Sn5S7 [P-3m1], -0.8% biaxial strain in the (0001) plane by rev-vdW-DF2 -> electronic density of states near the Fermi level (within about 0.4 eV) 0.422 states/eV per atom, ⟨σ∥⟩ (tension positive) -0.711 GPa
orthorhombic SnWS4 (tin tungsten sulfide) [No. 51] by DFT (PBEsol) (remark: doubtful: the cells may differ in a second way, such as a distortion that only some of them made, so their differences needn't come from the stated change) -> electronic density of states near the Fermi level (within about 0.4 eV) 0.326 states/eV per atom
FeCo15Ni4 [P4/mmm], at 2.5 GPa by r2SCAN meta-GGA -> electronic density of states near the Fermi level (within about 0.4 eV) 0.870 states/eV per atom, spin polarization near EF -68.74 %, highest spin moment of any atom 2.830 μ_B
Sc2IrNi2Pt [C2/c] by HSE06 hybrid DFT -> electronic density of states near the Fermi level (within about 0.4 eV) 0.605 states/eV per atom
monoclinic Sc3Sb2Te [No. 12], Immm configuration by optB88-vdW -> electronic density of states near the Fermi level (within about 0.4 eV) 0.485 states/eV per atom
monoclinic In2GaSb3 (indium gallium antimonide) [No. 12] by r2SCAN meta-GGA (remark: doubtful: it relaxed to a cell whose proportions differ from the given one's by over 8%) -> electronic density of states near the Fermi level (within about 0.4 eV) 0.344 states/eV per atom
orthorhombic Al8N2P4SbAs [No. 38], -2.25% strain along the [001] axis, no transverse cell relaxation by r2SCAN meta-GGA -> electronic density of states near the Fermi level (within about 0.4 eV) 0.041 states/eV per atom, E_strain 3.896 meV per atom, uniaxial stress (+ tensile, − compressive) -2.939 GPa
tetragonal Sr4MgZn3 intermetallic [No. 139] by r2SCAN meta-GGA -> electronic density of states near the Fermi level (within about 0.4 eV) 0.744 states/eV per atom, ΔE relative to the P4/mmm configuration -4.604 meV per atom
tetragonal VMoTaO6 (vanadium molybdenum tantalum oxide) [No. 102] by DFT (PBEsol) (remark: not the ground state; doubtful) -> electronic density of states near the Fermi level (within about 0.4 eV) 0.417 states/eV per atom
rhombohedral MgCoNi3O8 (magnesium cobalt nickel oxide) [No. 166], biaxial ε∥ = +3%, (11-20) plane by HISS (remark: doubtful: the cells may differ in a second way, such as a distortion that only some of them made, so their differences needn't come from the stated change) -> electronic density of states near the Fermi level (within about 0.4 eV) 0.330 states/eV per atom, E_strain 8.408 meV per atom, ⟨σ∥⟩ (tension positive) 6.737 GPa
monoclinic Ti8CoIr intermetallic [No. 11], [001], [100] shear strain component = +1.5% by OFR2 -> electronic density of states near the Fermi level (within about 0.4 eV) 1.264 states/eV per atom
trigonal NbW3S5Te3 [No. 156], biaxial ε∥ = +1.5%, (0001) plane by HSE06+D3(BJ) -> electronic density of states near the Fermi level (within about 0.4 eV) 0.195 states/eV per atom
monoclinic VMo2PtTe8 (vanadium molybdenum platinum telluride) [No. 10] by rev-vdW-DF2 -> electronic density of states near the Fermi level (within about 0.4 eV) 0.654 states/eV per atom, spin polarization near EF 17.87 %, highest spin moment of any atom 1.518 μ_B
trigonal NbMo3Se6Te2 [No. 156], biaxial ε∥ = +1.6%, (0001) plane by HSE06+D3(BJ) (remark: doubtful: the average over energy may be far from the value at the Fermi level itself, and can even change the other way) -> electronic density of states near the Fermi level (within about 0.4 eV) 0.190 states/eV per atom
orthorhombic MgAg2TeSe4 [No. 74] by r2SCAN meta-GGA -> electronic density of states near the Fermi level (within about 0.4 eV) 0.281 states/eV per atom
rhombohedral In3Bi3Se7S [No. 160], biaxial ε∥ = +1.5%, (11-20) plane by r2SCAN meta-GGA -> electronic density of states near the Fermi level (within about 0.4 eV) 0.242 states/eV per atom
AgAuCu3In [P3m1] by r2SCAN meta-GGA -> electronic density of states near the Fermi level (within about 0.4 eV) 0.284 states/eV per atom
orthorhombic BeCu2PbSe4 (beryllium copper lead selenide) [No. 39] by HSE06 hybrid DFT -> electronic density of states near the Fermi level (within about 0.4 eV) 0.137 states/eV per atom
monoclinic C4H2N2S4 [No. 14], P = 4.5 GPa by DFT-LDA -> electronic density of states near the Fermi level (within about 0.4 eV) 0.218 states/eV per atom
Pt6GeSi2 [Cmmm] by r2SCAN meta-GGA -> electronic density of states near the Fermi level (within about 0.4 eV) 0.256 states/eV per atom, ΔE relative to the Fmmm configuration -3.330 meV per atom
AuCu3-type PuAl3, biaxial ε∥ = +4.5%, (001) plane by HSE06 hybrid DFT (remark: doubtful: the cells may be in different spin or electronic states, so their differences needn't come from the stated change) -> electronic density of states near the Fermi level (within about 0.4 eV) 0.329 states/eV per atom
CaLa3Pt2Si2 [P-1] by HSE06 hybrid DFT -> electronic density of states near the Fermi level (within about 0.4 eV) 0.526 states/eV per atom
monoclinic Mn3SeO8 [No. 3] by r2SCAN meta-GGA (remark: not the ground state; doubtful: the average over energy may be far from the value at the Fermi level itself, and can even change the other way) -> electronic density of states near the Fermi level (within about 0.4 eV) 0.110 states/eV per atom
trigonal Nb3CrC2N2 [No. 156], magnetic moments reversed on every other (0001) plane by r2SCAN meta-GGA -> electronic density of states near the Fermi level (within about 0.4 eV) 0.374 states/eV per atom, highest spin moment of any atom 2.253 μ_B